PBEsol on r2SCAN geometries predicts that vacancy-mediated migration of Rh in WSi2 [No. 139] (Si-site substitutional–vacancy pair, vacancy also on the Si site) (remark: the same calculation in r2SCAN missed its lab check; may not be converged with the cell's size; an upper bound) has an activation energy of diffusion at a fixed vacancy concentration of 0.54 eV. PBEsol on r2SCAN geometries gives vacancy-mediated migration of Cd in TiC [No. 225] (Ti-site substitutional–vacancy pair, vacancy also on the Ti site) (remark: the same calculation in r2SCAN missed its lab check; a lower path may be missing) an activation energy of diffusion at a fixed vacancy concentration of 2.21 eV. RPBE on r2SCAN geometries gives Sn migration by the vacancy mechanism in NbC [Fm-3m] (on Nb's site, paired with a vacancy of Nb) (remark: the same calculation in r2SCAN missed its lab check; the ideal crystal is unstable in this method; an upper bound) an activation energy of diffusion at a fixed vacancy concentration of 4.56 eV. PBEsol on r2SCAN geometries gives In migration by the vacancy mechanism in Ti2AlC [P63/mmc] (on Al's site, paired with a vacancy of Al) (remark: the same calculation in r2SCAN missed its lab check) an activation energy of diffusion at a fixed vacancy concentration of 0.75 eV. optB86b-vdW on r2SCAN geometries gives vacancy-mediated migration of Rh in Ni2Si [No. 62] (substitutional on the Ni site, paired with a Ni vacancy, b < a < c setting) (remark: the same calculation in r2SCAN missed its lab check) an activation energy of diffusion at a fixed vacancy concentration of 1.10 eV. PBEsol on r2SCAN geometries predicts that Ge migration by the vacancy mechanism in Ru2Al3 [I4/mmm] (on Al's site, paired with a vacancy of Al) (remark: the same calculation in r2SCAN missed its lab check; an upper bound) has an activation energy of diffusion at a fixed vacancy concentration of 0.77 eV. PBEsol on r2SCAN geometries predicts that vacancy-mediated migration of Ti in ZrB2 [No. 191] (Zr-site substitutional–vacancy pair, vacancy also on the Zr site) (remark: the same calculation in r2SCAN missed its lab check; may not be converged with the cell's size) has an activation energy of diffusion at a fixed vacancy concentration of 5.92 eV. optB86b-vdW on r2SCAN geometries gives vacancy-mediated migration of Mg in MoSi2 [No. 139] (Si-site substitutional–vacancy pair, vacancy also on the Si site) (remark: the same calculation in r2SCAN missed its lab check; may not be converged with the cell's size) an activation energy of diffusion at a fixed vacancy concentration of 0.84 eV. RPBE on r2SCAN geometries predicts that vacancy-mediated migration of Ga in Ni2Al3 [No. 164] (Al-site substitutional–vacancy pair, vacancy also on the Al site) (remark: the same calculation in r2SCAN missed its lab check; an upper bound) has an activation energy of diffusion at a fixed vacancy concentration of 0.64 eV.